First-principles data

Pd2Ni2SiGe3 in Pm, +1% biaxial strain in the (001) plane by PBEsol → volume 14.3 Å³/atom
GaSBr in Pmmn, on the lattice of CrSBr by HSE03 → calculated band gap 1.76 eV